{"compound": "α-NaBH₄", "space_group": "F4̄3m", "method": "CHGNet 0.3.0+D3(BJ) (machine-learned potential)", "energy per atom referenced to the P42/nmc structure [meV/atom]": 14.11}
{"compound": "ZrS2", "space_group": "Fm-3m", "method": "DFT (r2SCAN)", "energy per atom referenced to the P42/nmc structure [meV/atom]": 65.91}
{"compound": "ZrSe₂", "space_group": "Fm3̄m", "method": "DFT (LDA)", "remark": "doubtful: it includes the strain energy of another functional's geometry", "energy per atom referenced to the P42/nmc structure [meV/atom]": 63.87}
{"compound": "monoclinic HfO2", "space_group": "P21/c", "method": "r2SCAN+D3(BJ)", "energy per atom referenced to the P42/nmc structure [meV/atom]": -43.61}
{"compound": "anatase-type ZrO₂", "method": "PET-OMAD-S (machine-learned potential)", "energy per atom referenced to the P42/nmc structure [meV/atom]": 26.71}
{"compound": "anatase (TiO₂)", "method": "revPBE", "remark": "doubtful: it includes the strain energy of another functional's geometry", "energy per atom referenced to the P42/nmc structure [meV/atom]": -163.3}